First-principles data

Calculations on Be2Zn2TeS3 (Cm, monoclinic) with mTASK (remark: doubtful) yield a directionally averaged hole effective mass (harmonic mean) of 0.377 m0.

With r2SCAN+D3(BJ)-ATM, we obtain for a neutral arsenic-on-antimony antisite (site 2 of 3) in ordered AlAs0.4Sb0.6 (R3m, rhombohedral) (cell size N_atoms = 40) a calculated largest Eg near the Fermi energy of 1.059 eV and a calculated gap between the highest occupied and lowest unoccupied levels of 1.059 eV.

With B3PW91, we obtain for bromine-site sulfur in Rb2SeBr4 (I4/mmm, tetragonal) (1-in-16 replacement) a calculated largest Eg near the Fermi energy of 1.864 eV, a calculated gap between the highest occupied and lowest unoccupied levels of 1.864 eV, a total magnetic moment per cell of 1 μB and a largest atomic spin magnetic moment of 0.294 μB.

With r2SCAN meta-GGA, we obtain for CoIn8 (P31m, trigonal) an electronic density of states near the Fermi level (within about 0.4 eV) of 0.479 states/eV per atom.